DFT results

At the DFT-r2SCAN level, monoclinic Ca<sub>5</sub>MnP<sub>4</sub> (space group Cm, monoclinic) (remark: not the ground state) shows a magnetic moment per atom of 0.50 μB/atom.
At the r²SCAN+SOC level, the (100) surface of TiTa2Nb2 (space group C2/m) (20.0 Å film) shows a mean density of states in a window of roughly ±0.2 eV centred on E<sub>F</sub> of 1.349 states/eV per atom.